DFT results

At the r2SCAN shifted to the HSE06 gap+SOC level, monoclinic KAuZrTe3 (P21/m) shows a theoretical energy difference ΔE (absorption onset minus band gap) of 0.32 eV, a direct-transition absorption onset at α = 10 × 10⁴ cm⁻¹ of 1.66 eV, a direct contribution to the absorption coefficient at 589 nm of 16 per μm and an ideal solar conversion efficiency of a 0.5 micron thick PV cell without phonon-assisted absorption of 5.4 %. According to r2SCAN+rVV10 shifted to the HSE06 gap, CdS (P63mc) has a theoretical energy difference ΔE (absorption onset minus band gap) of 0.02 eV, a direct-transition absorption onset at α = 10 × 10⁴ cm⁻¹ of 3.47 eV, a direct contribution to the absorption coefficient at 589 nm of 0.00 per μm and an ideal solar conversion efficiency of a 0.5 micron thick PV cell without phonon-assisted absorption of 18.0 %. According to r2SCAN shifted to the HSE06 gap, orthorhombic Rb2Ni2CoS4 (Fmmm) has a theoretical energy difference ΔE (absorption onset minus band gap) of 0.24 eV, a direct-transition absorption onset at α = 10 × 10⁴ cm⁻¹ of 2.89 eV, a direct contribution to the absorption coefficient at 589 nm of 0.00 per μm and an ideal solar conversion efficiency of a 0.5 micron thick PV cell without phonon-assisted absorption of 11.5 %. According to r2SCAN shifted to the HSE06 gap+SOC, trigonal CaMg2BiP (P3m1) has a theoretical energy difference ΔE (absorption onset minus band gap) of 0.83 eV, a direct-transition absorption onset at α = 10 × 10⁴ cm⁻¹ of 2.04 eV, a direct contribution to the absorption coefficient at 589 nm of 13 per μm and an ideal solar conversion efficiency of a 0.5 micron thick PV cell without phonon-assisted absorption of 11.4 %. At the r2SCAN+U shifted to the HSE06 gap level, monoclinic Mn2VO4 (Cm) shows a theoretical energy difference ΔE (absorption onset minus band gap) of 0.07 eV, a direct-transition absorption onset at α = 10 × 10⁴ cm⁻¹ of 1.31 eV, a direct contribution to the absorption coefficient at 589 nm of 34 per μm and an ideal solar conversion efficiency of a 0.5 micron thick PV cell without phonon-assisted absorption of 30.6 %. According to r2SCAN shifted to the HSE06 gap, monoclinic Cs3Ba(AsO4)2 (C2/m) has a theoretical energy difference ΔE (absorption onset minus band gap) of 0.05 eV, a direct-transition absorption onset at α = 10 × 10⁴ cm⁻¹ of 2.48 eV, a direct contribution to the absorption coefficient at 589 nm of 0.00 per μm and an ideal solar conversion efficiency of a 0.5 micron thick PV cell without phonon-assisted absorption of 11.4 %. At the r2SCAN+rVV10 shifted to the HSE06 gap level, orthorhombic CsNaTiSe3 (Cmcm) shows a theoretical energy difference ΔE (absorption onset minus band gap) of 0.32 eV, a direct-transition absorption onset at α = 10 × 10⁴ cm⁻¹ of 2.30 eV, a direct contribution to the absorption coefficient at 589 nm of 0.29 per μm and an ideal solar conversion efficiency of a 0.5 micron thick PV cell without phonon-assisted absorption of 16.5 %. At the r2SCAN shifted to the HSE06 gap level, monoclinic BaAg(SO4)2 (C2/m) shows a theoretical energy difference ΔE (absorption onset minus band gap) of 0.05 eV, a direct-transition absorption onset at α = 10 × 10⁴ cm⁻¹ of 2.28 eV, a direct contribution to the absorption coefficient at 589 nm of 0.00 per μm and an ideal solar conversion efficiency of a 0.5 micron thick PV cell without phonon-assisted absorption of 16.2 %. According to r2SCAN shifted to the HSE06 gap, CuSbS2 (C2/c) has a theoretical energy difference ΔE (absorption onset minus band gap) of 0.09 eV, a direct-transition absorption onset at α = 10 × 10⁴ cm⁻¹ of 2.12 eV, a direct contribution to the absorption coefficient at 589 nm of 9.3 per μm and an ideal solar conversion efficiency of a 0.5 micron thick PV cell without phonon-assisted absorption of 21.6 %. According to r2SCAN shifted to the HSE06 gap, rhombohedral Na2Nb2MoS6 (R32) has a theoretical energy difference ΔE (absorption onset minus band gap) of 0.20 eV, a direct-transition absorption onset at α = 10 × 10⁴ cm⁻¹ of 2.34 eV, a direct contribution to the absorption coefficient at 589 nm of 7.4 per μm and an ideal solar conversion efficiency of a 0.5 micron thick PV cell without phonon-assisted absorption of 25.3 %. At the r2SCAN shifted to the HSE06 gap level, AgRuF7 (P21/c) shows a theoretical energy difference ΔE (absorption onset minus band gap) of 0.00 eV, a direct-transition absorption onset at α = 10 × 10⁴ cm⁻¹ of 2.68 eV, a direct contribution to the absorption coefficient at 589 nm of 0.00 per μm and an ideal solar conversion efficiency of a 0.5 micron thick PV cell without phonon-assisted absorption of 9.2 %. At the r2SCAN shifted to the HSE06 gap level, monoclinic CaLa2RuO6 (P21/c) shows a theoretical energy difference ΔE (absorption onset minus band gap) of 0.04 eV, a direct-transition absorption onset at α = 10 × 10⁴ cm⁻¹ of 2.05 eV, a direct contribution to the absorption coefficient at 589 nm of 21 per μm and an ideal solar conversion efficiency of a 0.5 micron thick PV cell without phonon-assisted absorption of 10.7 %. According to r2SCAN+rVV10 shifted to the HSE06 gap, CaLaBiTe (R3m) has a theoretical energy difference ΔE (absorption onset minus band gap) of 0.74 eV, a direct-transition absorption onset at α = 10 × 10⁴ cm⁻¹ of 1.62 eV, a direct contribution to the absorption coefficient at 589 nm of 27 per μm and an ideal solar conversion efficiency of a 0.5 micron thick PV cell without phonon-assisted absorption of 10.8 %. At the r2SCAN+rVV10 shifted to the HSE06 gap level, trigonal Bi2Sn2Se5 (P-3m1) shows a theoretical energy difference ΔE (absorption onset minus band gap) of 0.22 eV, a direct-transition absorption onset at α = 10 × 10⁴ cm⁻¹ of 1.19 eV, a direct contribution to the absorption coefficient at 589 nm of 55 per μm and an ideal solar conversion efficiency of a 0.5 micron thick PV cell without phonon-assisted absorption of 16.7 %. According to r2SCAN+rVV10 shifted to the HSE06 gap, rhombohedral Li4TmY3Te8 (R-3m) (remark: 4f levels left out) has a theoretical energy difference ΔE (absorption onset minus band gap) of 1.21 eV, a direct-transition absorption onset at α = 10 × 10⁴ cm⁻¹ of 2.91 eV, a direct contribution to the absorption coefficient at 589 nm of 0.020 per μm and an ideal solar conversion efficiency of a 0.5 micron thick PV cell without phonon-assisted absorption of 4.2 %. At the r2SCAN+rVV10 shifted to the HSE06 gap level, Cs2AgHgCl6 (I4/mmm) shows a theoretical energy difference ΔE (absorption onset minus band gap) of 0.13 eV, a direct-transition absorption onset at α = 10 × 10⁴ cm⁻¹ of 1.02 eV, a direct contribution to the absorption coefficient at 589 nm of 24 per μm and an ideal solar conversion efficiency of a 0.5 micron thick PV cell without phonon-assisted absorption of 26.0 %. At the r2SCAN+rVV10 shifted to the HSE06 gap level, triclinic CuSe6Br2 (P-1) shows a theoretical energy difference ΔE (absorption onset minus band gap) of 0.03 eV, a direct-transition absorption onset at α = 10 × 10⁴ cm⁻¹ of 1.30 eV, a direct contribution to the absorption coefficient at 589 nm of 8.2 per μm and an ideal solar conversion efficiency of a 0.5 micron thick PV cell without phonon-assisted absorption of 31.9 %. According to r2SCAN shifted to the HSE06 gap, tetragonal TmBi2O4I (P4/mmm) (remark: 4f levels left out) has a theoretical energy difference ΔE (absorption onset minus band gap) of 0.56 eV, a direct-transition absorption onset at α = 10 × 10⁴ cm⁻¹ of 3.62 eV, a direct contribution to the absorption coefficient at 589 nm of 0.00 per μm and an ideal solar conversion efficiency of a 0.5 micron thick PV cell without phonon-assisted absorption of 5.6 %. At the r2SCAN shifted to the HSE06 gap level, orthorhombic Mn2SnS4 (Cmmm) shows a theoretical energy difference ΔE (absorption onset minus band gap) of 1.04 eV, a direct-transition absorption onset at α = 10 × 10⁴ cm⁻¹ of 3.38 eV, a direct contribution to the absorption coefficient at 589 nm of 0.14 per μm and an ideal solar conversion efficiency of a 0.5 micron thick PV cell without phonon-assisted absorption of 8.0 %. At the r2SCAN shifted to the HSE06 gap level, monoclinic Rb2Pb2TeO6 (C2/m) shows a theoretical energy difference ΔE (absorption onset minus band gap) of 1.10 eV, a direct-transition absorption onset at α = 10 × 10⁴ cm⁻¹ of 3.92 eV, a direct contribution to the absorption coefficient at 589 nm of 0.00 per μm and an ideal solar conversion efficiency of a 0.5 micron thick PV cell without phonon-assisted absorption of 0.6 %. At the r2SCAN shifted to the HSE06 gap level, tetragonal Ac3CrN5 (I4/mcm) shows a theoretical energy difference ΔE (absorption onset minus band gap) of 0.68 eV, a direct-transition absorption onset at α = 10 × 10⁴ cm⁻¹ of 2.56 eV, a direct contribution to the absorption coefficient at 589 nm of 5.3 per μm and an ideal solar conversion efficiency of a 0.5 micron thick PV cell without phonon-assisted absorption of 20.0 %. At the r2SCAN shifted to the HSE06 gap+SOC level, KSbI4 (C2/m) shows a theoretical energy difference ΔE (absorption onset minus band gap) of 0.16 eV, a direct-transition absorption onset at α = 10 × 10⁴ cm⁻¹ of 2.68 eV, a direct contribution to the absorption coefficient at 589 nm of 2.4 per μm and an ideal solar conversion efficiency of a 0.5 micron thick PV cell without phonon-assisted absorption of 21.6 %. According to r2SCAN shifted to the HSE06 gap, MgAl2B28 (Cm) has a theoretical energy difference ΔE (absorption onset minus band gap) of 0.76 eV, a direct-transition absorption onset at α = 10 × 10⁴ cm⁻¹ of 2.12 eV, a direct contribution to the absorption coefficient at 589 nm of 9.1 per μm and an ideal solar conversion efficiency of a 0.5 micron thick PV cell without phonon-assisted absorption of 14.2 %. According to r2SCAN+rVV10 shifted to the HSE06 gap, monoclinic Ga2SbTe4Cl7 (P21/c) has a theoretical energy difference ΔE (absorption onset minus band gap) of 0.02 eV, a direct-transition absorption onset at α = 10 × 10⁴ cm⁻¹ of 1.99 eV, a direct contribution to the absorption coefficient at 589 nm of 6.1 per μm and an ideal solar conversion efficiency of a 0.5 micron thick PV cell without phonon-assisted absorption of 24.3 %.